a Si dangling bond (backed by three O) with P in place of the Si near the interface of SiO2 on Si0.75Ge0.25(001) strained to Si (3.6 Å into the amorphous SiO2 from interface 2) was studied in r2SCAN (remark: one site in one model; shallow levels aren't counted), where its stable charge across the gap of Si0.75Ge0.25 equals 0.00 e.